Calculated properties

crystal  symmetry  case  experiment  functional  remark  heat of formation [eV atom⁻¹]
Mo$_2$Ga$_3$Si  Fdd2  -  -  SevenNet-0 (machine-learned potential)  doubtful: it relaxed to a cell whose proportions differ from the given one's by over 8%  -0.26
Ta$_4$N$_3$  I4/mmm  -  -  PET-MAD-S 1.6 (machine-learned potential)  -  -1.04
Zr$_2$Nb$_2$Cr$_6$CoNi  P2/m  -  -  r2SCAN  -  0.12
Ge$_4$Sn$_2$Te$_3$Se$_3$  C2/m  -  -  PBEsol  -  -0.21
SrIr$_3$Zn$_2$  P6/mmm  -  -  SevenNet-0 (machine-learned potential)  -  -0.22
CrMnNi$_6$  P4/mmm  -  -  TPSS  doubtful: it includes the strain energy of another functional's geometry  -0.06
SrV2O6  P-31m  -  -  HSE06  -  -2.61
Ag$_2$Zn$_2$AlGaTe$_6$  P1  -  -  HSE06  -  -0.49
4H-SiC  P63mc  started as P63mc (form 1)  formation enthalpy -66.6 kJ/mol (4H)  LDA  doubtful: it includes the strain energy of another functional's geometry  -0.25
TiV$_2$N  P4/nmm  -  -  PBEsol  -  -0.99
mercury(II) sulfide  R3m  -  HgS (cinnabar, P3121): formation enthalpy -13.9 kcal/mol (red form)  AM05  -  -0.28
C$_{18}$H$_{12}$AgS$_{12}$  P-1  -  -  r2SCAN+SOC  doubtful: it includes the strain energy of another functional's geometry  0.06
Pu3Pb  P4mm  -  -  PET-OMat-S (machine-learned potential)  -  -0.17
Mg$_4$Pt$_2$PdCu  R-3m  -  -  PBEsol  -  -0.62
BaSr4Mg4  I4/mmm  -  -  PBEsol  -  0.01
Y$_2$Co$_3$RhB$_4$C$_2$  C222  -  -  HSE06  doubtful: it includes the strain energy of another functional's geometry  -0.37